Calculated properties

Formula	Space group	Case	Theory	Remark	Result
F–H bond cleavage in adsorbed HF on Mo(110), leaving F* and H*	-	-	optB88-vdW//rev-vdW-DF2	not checked against measurements	reaction energy (each species adsorbed separately) -1.73 eV
Y-doped wurtzite GaN with Y on 33.3% of cation sites	-	film orientation (0001), +1% biaxial strain, Ga32Y16N48 simulation cell, one quasi-random structure	LDA	the same calculation in r2SCAN+rVV10 missed its lab check	optical permittivity perpendicular to c 6.53; optical permittivity along c 6.54
TiP-type HfAs	P6_3/mmc, no. 194	r²SCAN geometry	r2SCAN + SOC	-	mean Fermi velocity 4.89 ×10⁵ m/s
Al2Ca	Fd-3m, no. 227	randomly distributed Ca vacancies, 5.9 defects per 100 lattice sites, i.e. 18% of the Ca sublattice	GGA-PBEsol	-	root-mean-square displacement of the atoms from their lattice sites 0.07 Å; largest principal strain against the perfect crystal at equal volume (in any cell, uncertain by up to 2 points) 0.3 %
the reaction ScCp2Cl* + AlI3* → ScCp2* + AlClI3* on Al/Sc-terminated Al3Sc(111)	-	-	harmonic transition-state theory on r2SCAN+rVV10//rev-vdW-DF2	the same calculation in rev-vdW-DF2 missed its lab check on barriers; further bonds break past the saddle	log10 of the forward rate constant in s⁻¹ (200 °C, per site at unit coverages) 3.6; log10 of the forward rate constant in s⁻¹ (300 °C, per site at unit coverages) 5.2; log10 of the forward rate constant in s⁻¹ (400 °C, per site at unit coverages) 6.3; log10 of the backward rate constant in s⁻¹ (300 °C, per site at unit coverages) 12.2
an intermediate of the gas-phase ligand exchange YCl3 + AlH3 → YHCl2 + AlH2Cl	-	singlet, with both the old and the new bonds	ωB97X-D3(BJ)	-	Al-Cl distance (bond that the reaction forms) 2.32 Å; Al-Cl Mayer bond order (bond that the reaction forms) 0.58
single gas-phase pair of neutral Cs and Tl atoms	-	lowest potential curve found, separated-atom asymptote set to zero	scalar-relativistic CCSD(T)	not checked against measurements	interaction energy (1 Å apart) 388.1 eV; interaction energy (1.1 Å apart) 251.3 eV
La-doped zinc-blende Al0.83Sc0.17N (12.5% of cations replaced)	-	stress-free, Al34Sc8La6N48 SQS supercell, one configuration	HSE06 on r2SCAN+rVV10 geometries	not checked against measurements	highest filled level relative to the wurtzite phase's (aligned at the anions) -0.20 eV; lowest empty level relative to the wurtzite phase's (aligned at the anions) -0.28 eV
reaction Mo(N(CH3)2)4* → Mo(N(CH3)2)3* + N(CH3)2* on Si-terminated tetragonal MoSi2(112) precovered with 3.6 N(CH3)2 per nm²	-	slab area 1.65 × 10⁻¹⁴ cm² per cell	RPBE//rev-vdW-DF2	DFT didn't follow the whole path	energy of the transition state relative to the gas-phase reactant 7.11 eV
substrate-free Hf0.5Zr0.5O2 film 5 cation layers thick, cut parallel to the (101) plane of the tetragonal P42/nmc crystal	-	Miller indices referred to a 3.6 × 3.6 × 5.2 Å cell, alternating Hf and Zr planes, 1 HF adsorbed per 45 Å² cell on each surface	one-shot HSE06 on r2SCAN+rVV10 orbitals and geometries	not checked against measurements	surface energy (mean of both faces, relative to the crystal and free HF at 0 K) 0.38 J/m2; energy relative to the bulk monoclinic (P21/c) phase and free HF at 0 K 234.0 meV per cation; energy of the crystal that it was cut from relative to the bulk monoclinic (P21/c) phase 125.9 meV per cation; energy change from the bare film (per HF taken up, negative if favorable) -2.239 eV
amorphous GaZnO_x (Ga/Zn = 2/1)	-	Zn atom (bonded to 4 O; 3.83 Å from the defect) at interstitial H (charge +1; as a hydroxyl; nearest metals Ga at 2.2 Å, Ga at 2.3 Å, Ga at 2.6 Å, Ga at 2.8 Å and Ga at 3.4 Å)	r²SCAN	such values missed their lab check; a learned potential made the glass	quadrupole coupling C_Q of ⁶⁷Zn 23.7 MHz; field-gradient asymmetry η 0.27
the aqueous cleavage of the Ge-Si bond of Ge(OH)2F-SiH3 (a cluster model of SiGe) by water	-	3 further explicit waters, in pure water, associative path	r2SCAN-D4/SMD//B3LYP-D4	this method missed its lab check; the change with temperature is unreliable; ωB97M-V's barriers for Ge and SiGe are far above those from measured etch rates	log10 of the Eyring rate per bond in s⁻¹ (80 °C, in pure water) -13.9; log10 of the Eyring rate per bond in s⁻¹ (160 °C, in pure water) -10.6